Simulation summary

Within transition-state theory on r²SCAN+rVV10, the reaction P-O + H2 → P-H + H-O of one molecule with one P-O bond in phosphosilicate glass with one P to eight Si (modelled as Si32P4O74) (at one 1.59 Å bond picked as typical, with the attacked P bonded to 4 O, and the leaving O to 2 P at an angle of 133° to the bond) (remark: not checked against measurements; the glass is a bond-switching model; the highest of 2 saddles; the H passes by way of another atom; a higher saddle may lie on the way; no tunnelling or back reaction) is found to have a log10 of the pre-exponential factor in s⁻¹ at 900 °C, including the zero-point contribution of 10.7.
Within r²SCAN-D4//ωB97X-D3(BJ), the gas-phase dissociative electron attachment e⁻ + InMe2(GeH3) → InMe2⁻ + GeH3 (remark: not checked against measurements) is found to have a thermochemical reaction threshold ΔE(0 K) of 1.30 eV.
A full inhibitor layer of HCOOH (bound by HCOOH + OH* → CHO2* + H2O) on a-Al2O3 with an OH site density of 7.2 sites/nm² (1.11 nm² supercell, coverage of 4.5 molecules/nm²) was studied in ωB97M-V//r²SCAN+rVV10 (remark: r2SCAN+rVV10 missed its lab check on layers' densities and losses; one patch of a glass that a learned potential made; sensitive to the site; the slab has a lower form), where its mean per-molecule reaction energy (ΔE) equals -0.41 eV and its ΔE_rxn for re-adsorbing the most weakly bound molecule equals -0.10 eV.
Within r²SCAN-D4//rev-vdW-DF2, solid Zn(C8H16NS2)2 (C8H16NS2 has SMILES CCCN(C(=S)[S-])C(C)CC) (molecular solid with P21/c symmetry, 4-formula-unit primitive cell, idealized ordered version of a disordered crystal) (remark: the same calculation in rev-vdW-DF2 missed its lab check on differences between like compounds; melting and decomposition are ignored; this method overstates metal-organics' vapor pressures, on average over tenfold) is found to have a log10 vapour pressure (Pa) at 25 °C of -6.2, a log10 vapour pressure (Pa) at 175 °C of 2.7, a log10 vapour pressure (Pa) at 225 °C of 4.5, a log10 vapour pressure (Pa) at 275 °C of 5.9 and a sublimation point at 1 Torr of 434 K.